With harmonic transition-state theory on RPBE//rev-vdW-DF2, we obtain for the reaction Al(CH2CHCH2)(N(CH3)2)2* → Al(CH2CHCH2)(N(CH3)2)* + N(CH3)2* on Al-terminated Ni2Al3(10-11) a log10 of the forward rate constant in s⁻¹ (200 °C) of 6.9, a log10 of the forward rate constant in s⁻¹ (300 °C) of 8.0, a log10 of the forward rate constant in s⁻¹ (400 °C) of 8.8, a log10 of the backward rate constant in s⁻¹ (300 °C, per site at unit coverages) of -1.1 and a log10 of the reaction probability per collision from the gas (300 °C) of -1.6.
With HSE06-D3(BJ)//r2SCAN+rVV10, we obtain for the etch step NF3(g) → F (on 1 Ge) + NF2 (on 1 O) (NF3 breaking its N-F bond) on bare rutile GeO$_{2}$(110) slab (in-plane cell area of 1.07 nm²) (remark: not checked against measurements; sensitive to the slab's thickness) an activation barrier (from the adsorbed state) of 0.72 eV, a transition-state energy (relative to the separated reactants) of 0.52 eV, a reverse barrier of 2.18 eV and an overall barrier (largest rise from any state to a later one) of 0.72 eV.
Calculations on bromine at the arsenic position in CuAu-ordered Ga$_{0.5}$Al$_{0.5}$As (P$\bar{4}$m2) (ordered compound, μ$_{i}$ set to the pure elements) with r2SCAN with HSE06 band edges (remark: not checked against measurements) yield a formation energy with Fermi level in mid gap of 1.33 eV and a most stable charge with Fermi level in mid gap of 2 e.
With LAK on r2SCAN geometries, we obtain for 4H-SiC (P63mc) with V on 6.25% of the Si sites (3.0×10²¹ cm⁻³) (periodic array of neutral dopants, site beside 4 C (quasi-cubic), at the undoped r2SCAN lattice, no spin-orbit coupling) (remark: not checked against measurements) a calculated change in the band gap on doping (between the host-like band edges) of 0.061 eV.
Calculations on the reaction of adsorbed cyclo[CCCH$_{2}$CHCCHCH$_{2}$CH] with adsorbed O to adsorbed cyclo[CCCHCH$_{2}$CHCCHCH] and OH on Pt(111) with harmonic transition-state theory on RPBE//rev-vdW-DF2 yield a log10 of the forward rate constant in s⁻¹ (200 °C, per site at unit coverages) of -1.4, a log10 of the forward rate constant in s⁻¹ (300 °C, per site at unit coverages) of 1.2, a log10 of the forward rate constant in s⁻¹ (400 °C, per site at unit coverages) of 3.0 and a log10 of the backward rate constant in s⁻¹ (300 °C, per site at unit coverages) of 1.5.
Calculations on Sc on Ga's site next to a vacancy of Ga in wurtzite GaN (P63mc) (charge -1, spin 1, about Cs symmetry, nucleus: Ga with 4 N at 1.85 to 1.98 Å, 3.31 Å from the atom with the most spin, mean of 2 alike) with r2SCAN on HSE06 geometries yield a quadrupole coupling eQVzz/h of ⁶⁹Ga of -23.8 MHz and a net spin on the atom (in its Voronoi cell) of -0.001 electrons.
Calculations on the reaction Mo(PF3)5* → Mo(PF3)4* + PF3* on Si-terminated Mo5Si3(110) with r2SCAN+rVV10//rev-vdW-DF2 (remark: the same calculation in rev-vdW-DF2 missed its lab check) yield an activation barrier from the adsorbed reactant of 0.62 eV.
With LDA, we obtain for Ce-doped polar orthorhombic HfO$_{2}$ (Pca2₁) with Ce on 12.5% of cation sites ((001) film, -2% epitaxial strain, one Hf$_{28}$Ce$_{4}$O$_{64}$ SQS supercell) (remark: not checked against measurements) a mean static permittivity (at fixed strain) of 22.5, a static permittivity normal to the film (at fixed strain) of 24.1, a mean optical permittivity of 5.53, a static permittivity along the long axis a (at fixed strain) of 19.8, a static permittivity along b (at fixed strain) of 23.6 and a static permittivity along the polar axis c (at fixed strain) of 24.1.
With HSE06-D3(BJ)//r2SCAN+rVV10 with a CCSD(T) cluster correction, we obtain for the reaction NH2* + H2O2 → OOH* + NH3 (surface group's replacement) on β-Si$_{3}$N$_{4}$(0001) terminated with 6.0 NH$_{2}$ and 6.0 NH groups per nm² (simulation cell of area 1.50 nm²) (remark: not checked against measurements; a higher saddle may lie on the way; the saddle covers only part of the step) an activation barrier (from the adsorbed state) of 1.62 eV, a transition-state energy (relative to the separated reactants) of 1.01 eV and a reverse barrier (from the adsorbed products) of 1.68 eV.
Calculations on a phosphorus vacancy defect neighboring magnesium at the gallium position in GaP (charge -2, atom: P with 3 Ga at 2.32 to 2.34 Å and 1 Mg at 2.52 Å, 2.5 Å from the defect) with HSE06 ΔSCF on r2SCAN geometries (remark: such values missed their lab check, which had only other elements; one k-point can split like atoms by about 0.3 eV) yield a core-level P 2p binding-energy shift (relative to the perfect crystal) of -1.08 eV.
Calculations on CH3CH2O adsorbed on Ir(111) precovered with 1.9 (Cp) per nm² (1.61 nm² cell) with RPBE//rev-vdW-DF2 (remark: the same calculation in rev-vdW-DF2 missed its lab check on clean surfaces; the layer has a lower arrangement that the search missed; the clean surface's cell may differ in width) yield a change in adsorption energy from the clean surface (positive if weaker) of 0.14 eV.
Calculations on an oxygen divacancy in theta-Al$_{2}$O$_{3}$ (net charge +1, electron spin 1/2, host O sites with 3 bonds to Al averaging 1.83 Å and 3 averaging 1.79 Å, symmetry close to C1) with PBEsol on HSE06 geometries (remark: this charge is never the stable one) yield a net spin on all the Al atoms of 0.70 electrons and a net spin on all the O atoms of 0.30 electrons.
With HSE06, we obtain for an O-vacancy center plus extra H in the near-interface region of the HfO$_{2}$/Si(001) structure (1.1 Å deep in a-HfO$_{2}$ from interface 1 (top (001) surface of Si)) (remark: one site in one model) a net spin moment (charge state 0) of 1 μB, a length of the H atom's shortest bond, to Si (charge state 0) of 1.720 Å, an intrinsic atomic orbital (IAO) charge of the H atom (charge state 0) of -0.23 e and a largest Hirshfeld spin of one atom, on Si (charge state 0) of 0.28 μB.
With PBEsol on HSE06 geometries, we obtain for an O vacancy with added H (charge +3; 0.4 Å into the amorphous InGaZnO4 from the interface; nearest its centre are H at 0.0 Å, O at 1.0 Å and O at 2.3 Å) in a stack of amorphous Al$_{2}$O$_{3}$ on an amorphous InGaZnO$_{4}$ substrate (remark: atoms' shifts narrowly missed their lab check; one small model of the interface; includes a wider rearrangement of the stack; an unsure alignment; atoms move off their sites; the passivant doesn't stay bonded at the defect) an initial-state O 1s binding-energy shift caused by the defect (one atom 2.7 Å from the defect's centre) of 0.50 eV, an initial-state Zn 2p binding-energy shift caused by the defect (one atom 2.8 Å from the defect's centre) of 0.63 eV, an initial-state Al 2p binding-energy shift caused by the defect (one atom 2.9 Å from the defect's centre) of 0.47 eV, an initial-state Al 2p binding-energy shift caused by the defect (one atom 3.0 Å from the defect's centre) of 1.47 eV, an initial-state O 1s binding-energy shift caused by the defect (one atom 3.0 Å from the defect's centre) of -0.21 eV and an initial-state In 3d binding-energy shift caused by the defect (one atom 3.1 Å from the defect's centre) of 0.46 eV.
With ωB97M-V/SMD//B3LYP-D4, we obtain for In–As oxidation by H$_{2}$O$_{2}$(aq) in InAs modeled as the In(OH)$_{2}$(H$_{2}$O)-AsH$_{2}$ cluster (no additional explicit water molecules, 1 M etchant, stepwise oxidation) (remark: this method missed its lab check; probably too high, as this functional overestimates saddles with a long O-O bond; includes the metal's uptake of water; the metal may hold too few waters) an electronic energy of the first transition state relative to the separated reactants (As-O forms, O-O breaks and H transfer) of 95.2 kJ/mol.
With r²SCAN, we obtain for a free-standing [0001] nanowire (d = 0.95 nm) of VSi$_{2}$ (P6$_{2}$22) (36 atoms per unit cell, composition V$_{12}$Si$_{24}$) a share of the bulk's bonds lost in the ideal cut (bonds of up to 2.99 Å) of 27 % and a share of undercoordinated atoms in the ideal cut of 75 %.
Calculations on the reaction Ti(C6H6)2(g) + 2 SiHCl3(g) + 4 H2(g) → TiSi2(s) + 4/3 C6H6(g) + 2 C2H4(g) + 6 HCl(g) with ωB97M(2) with measured sublimation enthalpies and rev-vdW-DF2's formation energy of the solid (remark: the same calculation in ωB97M-V missed its lab check) yield a reaction enthalpy at 298 K of 3.21 eV.
Calculations on a short-circuited NiAl(001)/Ga$_{0.67}$Sc$_{0.33}$N(0001)/NiAl(001) capacitor with a wurtzite film and Al-terminated electrodes (film thickness: 8 cation planes, alloy order: zigzag minority-cation chains, electrodes: CsCl-type NiAl strained to the film, interfaces: abrupt, single domain) with r2SCAN+rVV10 (remark: this method missed its lab check; includes any change in the interface's bonding) yield a change in the electron barrier on polarization switching (pointing away from the electrode minus toward it) of -1.05 eV and an effective screening length of -0.038 Å.
Calculations on the reaction of MoClF$_{5}$ with HCl to form MoCl$_{2}$F$_{4}$ and HF in the gas phase with r2SCAN-D4//ωB97X-D3(BJ) (remark: the same calculation in ωB97M-V missed its lab check on transition metals' reaction enthalpies) yield a reaction enthalpy at 298 K of 30.0 kJ/mol.
With ωB97M-V/SMD//B3LYP-D4, we obtain for the intermediate species in Si–O bond rupture through attack of OH⁻ on Si(OSiH$_{3}$)F$_{2}$-OSiH$_{3}$ (a molecular model of SiO$_{2}$) in aqueous medium (4 further explicit waters, etchant at 1 mol/L, associative path; at this point: adduct) a Si-O Wiberg bond order (bond to the leaving group) of 0.64, an intrinsic atomic orbital charge on the central Si of 1.93 e and an intrinsic atomic orbital charge on the leaving O of -1.00 e.
With DD-r2SCAN, we obtain for vanadium at the zinc position in zinc-blende ZnS (spin magnetic moments of 2 and 3 μB in charge states +1 and 0, respectively) a transition level above valence band (+1/0) of 1.90 eV and a transition level below conduction band (+1/0) of 2.03 eV.
Calculations on a regular Al-O bond near the interface of Al2O3 on Si(001) (1.8 Å into the amorphous Al2O3 from interface 1, the upper (001) face of Si against Al2O3, total charge 0, reaction: Al-O + H2O → Al-OH + H-O) with RPBE (remark: one path at one site in one model; an end point may not be fully relaxed; the path dips below its start; not checked against measurements) yield a reaction energy (final less initial state) of -0.35 eV.
Calculations on the Rh_5 cluster on α-cristobalite SiO$_{2}$(101) (4.9 NH$_{2}$/nm²) (unreacted on the surface) with r2SCAN+rVV10 (remark: this method missed its lab check; may include a change of the surface itself; the surface is metastable, as it has a lower form; the flat form isn't level) yield an energy of the heaped or upright form less the flat-lying form of -0.91 eV.
Calculations on an O atom (bonded to 4 Zn; 3.38 Å from the defect) at an O vacancy holding one H (charge -1; as H on metal; the missing O was bonded to 4 Zn; nearest metals Zn at 1.6 Å, Zn at 1.8 Å, Zn at 1.8 Å, Zn at 2.5 Å and Zn at 3.4 Å) in Ga-Zn-O in the amorphous phase (Ga:Zn at. ratio 1:5) with r²SCAN (remark: not checked against measurements; a learned potential made the glass; metals trap two of the electrons, and in HSE06 such forms are almost never as stable as charge +1; without the cell's charged background, about 0.2 eV higher per unit of positive charge; with the core hole its sign may differ) yield an initial-state O 1s binding-energy shift (relative to its element's mean in the defect-free film) of -0.03 eV and an initial-state O 1s binding-energy shift (relative to the same atom without the defect) of -0.17 eV.
With r2SCAN+rVV10//rev-vdW-DF2, we obtain for CH$_{3}$CHOH on the COD-covered Ru(0001) surface (1.3 COD nm⁻²) (1.59 nm² cell, cod: 1,5-cyclooctadiene) (remark: the same calculation in rev-vdW-DF2 missed its lab check on clean surfaces) a formation energy (against CH4(g), H2O(g) and H2(g)) of 1.50 eV.
With RPBE, we obtain for Zr solute at the Σ5(310)[001] STGB in fcc Rh (one solute per 0.91 nm² of boundary area) (remark: the same calculation in r2SCAN missed its lab check) a segregation energy from a substitutional site in bulk Rh (negative if bound) (most stable site) of -0.81 eV.
Calculations on osmium at the nickel position in NiSi (Pnma) with PBEsol on r2SCAN geometries (remark: not checked against measurements) yield a solution energy (against bulk Os and bulk Ni) of 0.63 eV.
Calculations on a Sb adatom on Mo(100) with PBEsol (remark: the same calculation in r2SCAN+rVV10 missed its lab check on barriers) yield a hopping diffusion barrier in the easiest direction of 1.313 eV.
Calculations on one O atom captured by the Ti monovacancy in TiTaN$_{2}$ (I4$_{1}$/amd) with r2SCAN+rVV10 on rescaled r2SCAN geometries (remark: not checked against measurements; the real crystal is probably full of vacancies, unlike this ideal one) yield a log10 of the vacancies per host atom needed to trap half of the O (100 °C) of -12.7, a log10 of the vacancies per host atom needed to trap half of the O (400 °C) of -7.5 and a log10 of the vacancies per host atom needed to trap half of the O (800 °C) of -5.0.
With r2SCAN with HSE06 band edges, we obtain for interstitial Cu in Zn4SeS3 (P-43m) (an ordered alloy) (remark: a lower state may be missing; less sure for a partly filled d or f shell; a charge may not be stable; the host's gap may be too narrow) a transition level above valence band (+1/-1) of 2.98 eV and a transition level below conduction band (+1/-1) of 0.05 eV.
With HSE06, we obtain for titanium at the hafnium position neighboring aluminum at the hafnium position in ferroelectric orthorhombic HfO$_{2}$ (energetically preferred configuration in each charge state) (remark: the pair may not be bound; the supercell may bias an open shell's anisotropy; it may have changed its form; not checked against measurements) a change in formation energy at -2% biaxial strain in the (001) plane (charge -2, Fermi level at the valence band top) of -157 meV.
Calculations on the recoil ejection of AlCl from the surface of clean Al(111) + 14.5 Cl/nm² (kick along the outward normal to the group fragment of 1 Al and 1 Cl as a whole with ligands that it shared with its neighbours, which has 8 Al-Al and 1 Cl-Al bonds to the surface and whose Al lies 5.68 Å below the highest atom, 0.83 nm² cell at 0 K, one trajectory after a recoil of 11.31 eV, the departing fragment being the kicked atoms with any ligands that hung on them, less any that have broken away) with r2SCAN molecular dynamics yield a force pulling the departing fragment back (at 114.27 fs) of 1.34 eV/Å, a force pulling the departing fragment back (at 183.5 fs) of -0.46 eV/Å, a force pulling the departing fragment back (at 231.84 fs) of -0.52 eV/Å, a force pulling the departing fragment back (at 266.79 fs) of 0.33 eV/Å, a force pulling the departing fragment back (at 305.74 fs) of 0.82 eV/Å and a force pulling the departing fragment back (at 344.7 fs) of -1.19 eV/Å.